DFT results

DFT (r2SCAN) run on magnesium atom in place of aluminum at the Σ5 [001](210) symmetric tilt grain boundary in L12 Al3Sc, Γ = 1/1.12 atoms/nm² (remark: not checked against measurements) finished: segregation energy from a substitutional site in bulk Al3Sc (negative if bound) (most stable site) = -0.19 eV